First-principles data

L10 FeNi(110) surface in P4/mmm, d_slab = 3.5 Å
functional: DFT (PBEsol)
net spin moment: 1.82 μB/atom

Ag2PdSn(100) surface in Pmn21, d_slab = 4.7 Å
functional: DFT (PBEsol)
computed band gap E_g: 0.00 eV